DFT-PBEsol predicts that Cs2IrCl4IBr (space group I4mm, no. 107) has a volume of 31 Å³ per atom.
DFT-PBEsol predicts that Cu5Co2PtNi6 (space group Cm, no. 8) has a volume of 11 Å³ per atom.
MACE-MPA-0 (machine-learned potential) gives AuAg2In4 (space group P-1) a volume of 23 Å³ per atom.
r2SCAN+D3(BJ) gives MoReSe4 (space group Pmmn) a volume of 20 Å³ per atom.